DFT results

crystal; space group; system; method; remark; result
Bi4 Br2 Ca1 O6; I4/mmm; -; r2SCAN+D3(BJ); -; "DOS near EF (about ±0.4 eV) 0.118 states/eV per atom; Voigt–Reuss–Hill shear modulus 31.28 GPa; Hill Young's modulus EH 76.94 GPa; elastic stiffness constant C11 135.6 GPa; elastic stiffness constant C12 78.78 GPa; elastic stiffness constant C13 23.47 GPa"
iron boride Fe4B3; C2/c; -; r2SCAN+rVV10; -; "DOS near EF (about ±0.4 eV) 0.473 states/eV per atom; spin polarisation near the Fermi level -27.83 %; highest spin magnetic moment among all atomic sites 2.225 μB"
Hg2 Pb4 Se3 Te3; Cm; at a pressure of 1.5 GPa; r²SCAN; -; DOS near EF (about ±0.4 eV) 0.182 states/eV per atom
scandium titanium carbide Sc3Ti5C8; R-3m; lattice parameters set to Sc3Ti5N8 values; SOGGA; -; DOS near EF (about ±0.4 eV) 0.323 states/eV per atom
intermetallic Ni2BiCuIn8; P422; -; HSE06; -; DOS near EF (about ±0.4 eV) 0.372 states/eV per atom
Zr8In4GaSn3; I4/mmm; -; vdW-DF2; doubtful; DOS near EF (about ±0.4 eV) 0.621 states/eV per atom
Ba3Cu6SiGe2; C2/m; C2/m order with 67% unlike pairs; HSEsol; -; DOS near EF (about ±0.4 eV) 0.328 states/eV per atom
palladium germanide PdGe2; Cmce; -; r2SCAN+SOC; -; DOS near EF (about ±0.4 eV) 0.335 states/eV per atom
C1 N2 Nb2 W2; P1; -; r2SCAN+SOC; -; DOS near EF (about ±0.4 eV) 0.316 states/eV per atom
Ba3Sr3Pb2SbGe3; C2; +2% biaxial strain in the (010) plane; r2SCAN+SOC; -; DOS near EF (about ±0.4 eV) 0.509 states/eV per atom
intermetallic Rh6PdCu; C2/m; -; PBEsol; -; DOS near EF (about ±0.4 eV) 1.336 states/eV per atom
gold tin antimonide AuSn2Sb3; Cc; -; HSE06; -; DOS near EF (about ±0.4 eV) 0.105 states/eV per atom
intermetallic Ba5SrLa2In8; I4/mmm; -; MS-B86bl; -; DOS near EF (about ±0.4 eV) 0.687 states/eV per atom
PdCrSe4; P2/m; spins alternating (100) planes; r2SCAN+rVV10; -; "DOS near EF (about ±0.4 eV) 0.403 states/eV per atom; highest spin magnetic moment among all atomic sites 2.978 μB"
lanthanum manganese platinum arsenide La2MnPt3As4; P-4m2; FM; LAK; -; "DOS near EF (about ±0.4 eV) 0.326 states/eV per atom; spin polarisation near the Fermi level -9.67 %; highest spin magnetic moment among all atomic sites 4.007 μB"
Co2NiIn3; I4/mmm; I4/mmm order with 67% unlike pairs; PBEsol; -; "DOS near EF (about ±0.4 eV) 0.721 states/eV per atom; spin polarisation near the Fermi level -16.54 %; highest spin magnetic moment among all atomic sites 0.663 μB; energy relative to the P4/mmm ordering 6.432 meV/atom"
C4H6As10; P21/c; at a pressure of 2 GPa; PBEsol+D3(BJ); -; DOS near EF (about ±0.4 eV) 0.110 states/eV per atom
titanium aluminum oxide TiAlO3; Pnma; -; WC; -; "DOS near EF (about ±0.4 eV) 0.437 states/eV per atom; spin polarisation near the Fermi level 96.51 %; highest spin magnetic moment among all atomic sites 0.816 μB"
In3AlGa2N3Sb3; P31m; -; LDA; -; DOS near EF (about ±0.4 eV) 0.208 states/eV per atom
Mo3 Se6 Te2 V1; P3m1; -; rev-vdW-DF2; -; "DOS near EF (about ±0.4 eV) 0.249 states/eV per atom; spin polarisation near the Fermi level -10.88 %; highest spin magnetic moment among all atomic sites 0.738 μB"
Pd8Mn; I4/mmm; spins alternating (110) planes; HSE06; -; "DOS near EF (about ±0.4 eV) 0.594 states/eV per atom; highest spin magnetic moment among all atomic sites 4.419 μB"
intermetallic Pt3AuPd2Cu6; I4mm; +3% biaxial strain in (100), no Poisson relaxation; PBEsol; doubtful: the average over energy may be far from the value at the Fermi level itself, and can even change the other way; DOS near EF (about ±0.4 eV) 0.861 states/eV per atom
As1 Ge2 La4 Ni4 P1; Imm2; uniaxial strain ∥ [010]: +1.6%; PBEsol; -; "DOS near EF (about ±0.4 eV) 0.722 states/eV per atom; strain energy Es 1.371 meV/atom; σ (uniaxial, tension positive) 1.636 GPa"
nickel cobalt silicide NiCo3Si8; Cmmm; under biaxial strain of -1.6% in the (001) plane; PBEsol; -; "DOS near EF (about ±0.4 eV) 0.274 states/eV per atom; strain energy Es 6.757 meV/atom; average in-plane normal stress (+ tensile, − compressive) -5.469 GPa"